{"compound": "α-Al2O3", "space_group": "R-3c", "system": "Hf on Al's site next to interstitial O, charge 0, spin 1/2, about C1 symmetry, nucleus: Al with 6 O at 1.84 to 2.00 Å, 1.84 Å from the atom with the most spin", "method": "PBEsol on HSE06 geometries", "remark": "this charge is never the stable one; the isotropic part lacks core polarization", "isotropic ²⁷Al hyperfine coupling a [MHz]": -11.6, "axial ²⁷Al hyperfine coupling b (A∥ = a + 2b) [MHz]": 1.02}
{"compound": "monoclinic zirconium dioxide", "space_group": "P2_1/c, no. 14", "system": "Vac(O)–Al(Zr) pair, charge +2, spin 1/2, on the O site with 3 Zr at a mean 2.09 Å, about C1 symmetry, nucleus: Al with 5 O at 1.85 to 1.91 Å, part of the defect, 1.86 Å from the atom with the most spin", "method": "r²SCAN on HSE06 geometries", "remark": "the isotropic part lacks core polarization", "isotropic ²⁷Al hyperfine coupling a [MHz]": -27.6, "axial ²⁷Al hyperfine coupling b (A∥ = a + 2b) [MHz]": 1.07}
{"compound": "wurtzite aluminum nitride", "space_group": "P6_3mc, no. 186", "system": "Vac(N)–S(N) pair, charge -1, spin 1/2, about C1 symmetry, nucleus: Al with 2 N at 1.97 to 2.00 Å, 1 S at 2.33 Å and 1 Al at 2.45 Å, 2.81 Å from the atom with the most spin", "method": "DD-PBE0 on HSE06 geometries", "remark": "the isotropic part lacks core polarization", "isotropic ²⁷Al hyperfine coupling a [MHz]": -26.6, "axial ²⁷Al hyperfine coupling b (A∥ = a + 2b) [MHz]": 12.0}
{"compound": "hafnon (hafnium silicate)", "system": "Ti(Hf)–Al(Si) pair, charge +2, spin 3/2, about C1 symmetry, nucleus: Al with 4 O at 1.69 to 1.81 Å, part of the defect, 1.81 Å from the atom with the most spin", "method": "HSE06 hybrid DFT", "remark": "the isotropic part lacks core polarization", "isotropic ²⁷Al hyperfine coupling a [MHz]": -14.2, "axial ²⁷Al hyperfine coupling b (A∥ = a + 2b) [MHz]": -0.44}